Simulation summary

formula; symmetry; case; functional; remark; a_iso(⁸⁷Sr) [MHz]; ⁸⁷Sr anisotropic hyperfine coupling b (A∥ = a + 2b) [MHz]
tetragonal TiSrO3; I4/mcm; Au_Ti, charge -2, spin 1/2, about C1 symmetry, nucleus: Sr with 11 O at 2.55 to 2.91 Å, 3.4 Å from the atom with the most spin; r2SCAN on HSE06 geometries; "this charge is never the stable one; some of the distortion may be the host's own; the isotropic part lacks core polarization"; 1.15; -0.01